A (10-10) film of ZrN (about 8 Å thick, with Hf for the outermost Zr) was studied in DFT-PBE, where its vacuum work function equals 3.71 eV.

A (101) slab of BaMn2P2 (≈11-Å-thick layer) was studied in DFT-PBE, where its vacuum work function equals 3.87 eV.

Within DFT-PBE, the (100) surface of RhIrO4 (Cmmm) (9.6 Å film) is found to have a vacuum work function of 6.30 eV.

Within DFT (r2SCAN), the Zr2CN (11-20) surface (R-3m) (t_film = 6.5 Å) is found to have a vacuum work function of 3.12 eV.

the TaNbSe8 (100) surface (P422) (t_film = 12.0 Å) was studied in DFT-PBE, where its vacuum work function equals 5.21 eV.

the WMoSi4 (100) surface (Cmmm) (t_film = 11.2 Å) was studied in DFT (r2SCAN), where its vacuum work function equals 4.19 eV.

The (11-20) surface of MnFeTe2 (P-3m1) (8.3 Å film) was studied in DFT-PBE, where its vacuum work function equals 4.66 eV.

The (11-20) surface of Sr2Ag2AsPb (P-6m2) (7.1 Å film) was studied in PBE+D3(BJ), where its vacuum work function equals 3.76 eV.

the Cu2Al3 (0001) surface (P-3m1) (t_film = 15.2 Å) was studied in DFT-PBE, where its vacuum work function equals 4.29 eV.

Within PBE+D3(BJ), the NaAlSi (100) surface (P4/nmm) (t_film = 12.3 Å) is found to have a vacuum work function of 3.53 eV.

Bi_{Se} in a sheet of NbSSe (on 1 of 12 sublattice sites) was studied in DFT-PBE (remark: doubtful), where its vacuum work function equals 5.28 eV.

Within DFT-PBEsol, a (100) slab of Mg3Zn2O5 (~13 Å thick ({211} of the parent cubic lattice)) is found to have a vacuum work function of 5.12 eV.

Within DFT (LDA), the HfZrC (100) surface (Pmn21) (t_film = 8.3 Å) is found to have a vacuum work function of 3.38 eV.

Within rev-vdW-DF2, a (110) slab of LiIrGa2 (≈8-Å-thick layer) is found to have a vacuum work function of 4.23 eV.

Within DFT-PBEsol, the NaCl-type indium(III) phosphide (001) surface (t_film = 10.9 Å) is found to have a vacuum work function of 4.67 eV. As measured, InP (zincblende, F-43m) has a work function of 4.65 eV.

A nanosheet of Ta2PdS6 (C2/m) (1L) was studied in PBE+D3(BJ), where its vacuum work function equals 5.48 eV.

Within DFT (r2SCAN), the (001) surface of fcc La (Fm-3m) (10.3 Å film) is found to have a vacuum work function of 2.67 eV. When La (P63/mmc) is measured, the work function is 3.3 eV (thermal work function).

the copper (110) surface (t_film = 5.1 Å) was studied in DFT-PBE, where its vacuum work function equals 4.24 eV. In experiments on it, the work function is 4.48 eV (fcc, single crystal, (110) face, photoemission).

Within DFT-PBE, the PtNi3 (110) surface (C2/m) (t_film = 8.8 Å) is found to have a vacuum work function of 5.06 eV.

Within r2SCAN+rVV10, the CoNi2Si6 (100) surface (Immm) (t_film = 7.6 Å) is found to have a vacuum work function of 5.04 eV.

the TiNbO4 (100) surface (I-4m2) (t_film = 5.9 Å) was studied in DFT-PBEsol, where its vacuum work function equals 3.55 eV.

the YCu (110) surface (Pm-3m) (t_film = 9.8 Å) was studied in DFT-PBE, where its vacuum work function equals 3.22 eV.

the HfTiCSi (010) surface (Pmc21) (t_film = 9.6 Å) was studied in DFT (r2SCAN), where its vacuum work function equals 4.01 eV.

Within rev-vdW-DF2, a nanosheet of TaMoS2Se2 (Pm) (2L) is found to have a vacuum work function of 5.91 eV.